formula & space group & case & functional & result \\
\hline
Ti$_{4}$MnSe$_{8}$ & I-4m2 & - & PBEsol & lattice constant a 7.329 Å; lattice constant c 10.37 Å \\
MgAg$_{2}$GeS$_{4}$ & I-4 & gallium atom occupying a germanium lattice site (Ga$_{Ge}$), 1-in-5 replacement & PBEsol & substitution energy -0.1 eV \\
CoCu$_{3}$Sn$_{6}$ & P2$_{1}$/c & (001) face, 13.7 Å thick & PBEsol & surface energy 0.9 J/m² \\
Ir$_{2}$W$_{2}$PO$_{9}$ & P1 & near configuration & vdW-DF3-opt2 & density of states within about 0.4 eV of the Fermi level 0.279 states/eV per atom \\